## Si(100)-(2×1), with one H on each dimer atom versus amorphous SiO2 with 4.1 OH per nm², initial uptake of HfI4 with no inhibitor, precursor at 10 Pa
transition-state theory on r2SCAN+rVV10 (no better than guessing on published processes) results
remark: this method missed its lab check on sticking probabilities; first steps on ideal surfaces, not a film's selectivity; one patch of a glass that a learned potential made; the limits are for a further step that takes 1 s or no time; the reference surface relaxed to a lower form; the slab has a lower form; this approach missed its lab check on selectivity
decadic logarithm of the rate of uptake on H-terminated Si normalised to that on SiO2 (lower bound, 150 °C): -21.3
decadic logarithm of the rate of uptake on H-terminated Si normalised to that on SiO2 (lower bound, 250 °C): -18.2
decadic logarithm of the rate of uptake on H-terminated Si normalised to that on SiO2 (lower bound, 350 °C): -16.2
upper bound on log10 of the ratio of the uptake rate on H-terminated Si to that on SiO2 at 150 °C: -12.9
upper bound on log10 of the ratio of the uptake rate on H-terminated Si to that on SiO2 at 250 °C: -11.5
upper bound on log10 of the ratio of the uptake rate on H-terminated Si to that on SiO2 at 350 °C: -10.5